Computed values

Crystal; Space group; Theory; Remark; Maximum local moment m_max [μ_B]; μ_0M_s [T]; Magnitude of the spin polarisation P at the Fermi energy [%]; min(E_non-FM) − EFM [meV per magnetic atom]
manganese gallium silicide MnGa₂Si₃; #115; DFT-r2SCAN; the magnetic order is undecided; 3.29; 0.07; 1; -20